Computed values

With r²SCAN, we obtain for La8NiAl2 (C2/m) a DOS at E_F of 0.96 per eV per atom.